At the r2SCAN+rVV10 level, ZrCl4 on the 2×1 Si(100) surface, each dimer half OH- and half H-terminated, with the OH ends all on one side of the row (not dissociated, surface concentration 0.85E14 cm-2) shows a Bader charge on the adsorbate (net, positive for electron loss) of -0.06 e and a shift in the local vacuum level above the surface upon adsorption of 1.16 eV.
At the PBEsol level, intermetallic IrSn2 [Fm-3m] shows a unit-cell edge length a of 6.347 Å. Measurements on IrSn2 (Fm-3m) find a = 6.34 Å (fluorite, 298 K).
At the LAK + Landauer transport level, interstitial C solute at an asymmetric Σ23 40.5° grain boundary in bcc Mo with (5 -14 3)/(-5 -13 6) boundary planes (position 69 in the MLIP stability order of 82 sites (most stable = 1), coverage of 0.66 solute atoms per nm²) (remark: the same calculation in r2SCAN missed its lab check on pure metals' clean boundaries) shows a solute-induced increase in specific grain boundary resistance of 0.037 fΩ m², a Sharvin-corrected specific resistance of 1.01 fΩ m², a mean reflection coefficient for electrons arriving from the (5 -14 3) grain of 54.7 %, a mean reflection coefficient for electrons arriving from the (-5 -13 6) grain of 53.9 % and a Landauer–Büttiker conductance per unit area of 0.5360 ×10¹⁵ S/m².
According to r2SCAN+rVV10, NH_Se substitutional complex in monolayer 1T-PtSe2 without substrate (remark: not checked against measurements) has a formation energy when neutral (from N2 gas, H2 gas and solid Se) of 1.27 eV.
According to ωB97M-V without VV10//ωB97X-D3(BJ), gaseous Nb(NtBu)(OH)3 (name: (tert-butylimido)trihydroxoniobium) (remark: not checked against measurements) has a mean static electronic polarisability of 16.8 Å^3.
At the r2SCAN level, an H atom (neighbours In at 1.88 Å (which has 5 O), In at 2.00 Å (5 O), In at 2.25 Å (5 O); nearest O at 2.64 and 2.73 Å) at an O vacancy holding two H (charge +2; as one H on metal and a hydroxyl; the missing O was bonded to 3 In; nearest metals In at 1.8 Å, In at 2.2 Å, In at 2.3 Å, In at 3.7 Å and In at 3.7 Å) in non-crystalline In-Ga oxide of metal composition In:Ga = 3:1 (remark: such values missed their lab check, which had only other elements; a learned potential made the glass; the sign means little, as η is near 1) shows an electric quadrupole coupling constant C_Q of the ²H nucleus of 0.042 MHz and an EFG asymmetry parameter η of 0.88.
According to HSE06 on r2SCAN geometries, an O atom (bonded to 2 Ga and 1 Zn; 2.90 Å from the defect) at an O vacancy (charge 0; the missing O was bonded to 2 Ga and 1 Zn; nearest metals Ga at 1.4 Å, Ga at 1.6 Å, Zn at 1.7 Å, Ga at 3.1 Å and Ga at 3.5 Å) in amorphous In-Ga-Zn oxide (In:Ga:Zn = 1:1:4) (remark: such values missed their lab check; a learned potential made the glass) has a ¹⁷O NMR quadrupolar coupling parameter C_Q of 4.52 MHz.
At the RPBE ΔSCF on r2SCAN+rVV10 geometries level, a C atom (in C5H9N2, which has no bond to the surface; bonded to 3 H and N; one of 2 alike) of reacted 1,3-dimethylimidazol-2-ylidene (turned into C5H9N2 (with H from the slab, with no bond to the surface)) on (0001) surface of ruthenium with every fcc hollow occupied by one hydrogen atom (surface coverage 0.99 nm⁻²) (remark: not checked against measurements; other products may be lower; the hole is probably overscreened in this small cell; a charge-transfer final state, so the main line may lie higher) shows a core-level C 1s binding-energy shift (relative to C bonded to 3 H and N in gaseous IMe, after adding the adsorbate-free surface's work function) of 0.45 eV.
At the ωB97M-V/C-PCM//B3LYP-D4 with no outer waters level, the aqueous equilibrium [Ru(H2O)6]³⁺ + C10H12N2O8⁴⁻ ⇌ [Ru(C10H12N2O8)(H2O)]⁻ + 5 H2O (ligand, in any protonation state: ethylenediaminetetraacetate) (remark: the same calculation in ωB97M-V/SMD missed its lab check) shows a log10 K_assoc at T = 25 °C of 99.8.
At the r2SCAN ΔSCF on r2SCAN+rVV10 geometries level, a Cl atom (bonded to Hf) of intact adsorbed HfCl4 on clean m-ZrO2(-111) (surface coverage 0.75 nm⁻²) (remark: not checked against measurements; partly dissociated, with a bond stretched by over 18%) shows a Cl 2p3/2 XPS chemical shift referenced to the Cl atom bonded to Hf in the free HfCl4 molecule of -2.53 eV, an initial-state contribution to the chlorine 2p3/2 chemical shift from chlorine bonded to hafnium in HfCl4 vapour of -1.43 eV and a final-state contribution to the Cl 2p3/2 core-level shift relative to Cl bonded to Hf in gas-phase HfCl4 of -1.10 eV.
According to r2SCAN+rVV10, Al,Y-codoped m-ZrO2 (P21/c), 6.25% Al and 6.25% Y per cation site, compensating V_O on 3.12% of O sites (zero external stress, random alloy modelled by one Zr28Al2Y2O62 SQS) (remark: not checked against measurements; a more distorted form of the stress-free polar phase is lower) has an energy referenced to the polar Pca21 structure of -36.8 meV per formula unit.
At the PBEsol level, a 2-atom Sb cluster on Ti(0001) (lowest form found, unreacted with the surface) (remark: the same calculation in r2SCAN+rVV10 missed its lab check; the program warned about an electronic state; the slab's magnetism may be an artefact) shows a −E_form per atom of the adsorbed cluster, relative to isolated adatoms (positive = stable) of -0.01 eV, a detachment energy of one atom to an isolated adatom of -0.02 eV and a per-atom atomisation energy of the adsorbed cluster into gas-phase atoms, leaving the clean slab of 4.83 eV.
At the r2SCAN+rVV10 level, a 0°-aligned WSe2 homobilayer with a lateral offset midway between those of AbA BcB and AbA CaC stacking (+4% in-plane biaxial strain, sites labeled bottom to top, uppercase for anions and lowercase for cations) (remark: not checked against measurements) shows a ΔE relative to AbA BcB stacking of 17.11 meV per unit cell and an interlayer spacing d (between the facing atomic planes) of 3.328 Å.
According to rev-vdW-DF2//r2SCAN+rVV10, the reaction O(surface) + 2 HF(g) → 2 F(surface) + H2O(g) on initially clean a-HfO2 after O → 2 F exchange at 0.8 O sites per nm² (1.20 nm² surface cell) (remark: not checked against measurements; one patch of a glass that a learned potential made) has a cumulative average reaction energy up to this coverage, starting from zero of -2.78 eV.
At the ωB97X-D3(BJ) level, gaseous TaEt (name: ethyltantalum) shows a center-to-ligand Ta-C separation of 2.092 Å.
At the HSE06 level, interstitial Fe in C [Fd-3m] (charge -2) (remark: from a small supercell, whose images affect the defect strongly) shows a separation between iron and its 7th closest neighboring carbon atom of 1.85 Å and a bond-stretching force constant k between Fe and its 7th closest C atom of 18.1 eV/Å².